Calculated properties

RPBE gives diffusion of the Si self-interstitial along the Σ3 (111)[1-10] symmetric tilt grain boundary in fluorite NiSi2 (remark: not checked against measurements; the defect's lowest form includes an antisite, and might come apart) a segregation energy from the same defect in bulk NiSi2 (negative if bound) of -3.29 eV.